Within r²SCAN, Al$_{3}$GaIn$_{2}$As$_{6}$ in C222 is found to have a ρ of 4.674 g/cm³, a ⟨d$_{NN}$⟩ of 2.493 Å, an a-axis length of 5.819 Å, a cell parameter along the b axis of 17.45 Å, a c of 5.808 Å and an average As-site bond length (4 nearest neighbors) of 2.520 Å.